Simulation summary

The (010) surface of TaWGeSi3 (Amm2) (6.9 Å film) was studied in DFT (PBEsol), where its surface energy σ equals 2.30 J m⁻².
Within MACE-MPA-0+D3(BJ) (machine-learned potential), orthorhombic ordered Cd0.8Hg0.2Te (Imm2) is found to have a bulk modulus B0 of 39 GPa.